Calculated properties

Mg₃Zn₂O₅ (100) surface in C2/m, 12.9 Å thin film by PBE → work function Φ 5.27 eV
beta-Si₃N₄ in P6₃/m, neutral vacancy on the silicon sublattice, supercell of 28 atoms by BLYP → cell spin magnetic moment 3.926 μ_B, maximum site-projected spin moment 0.817 μ_B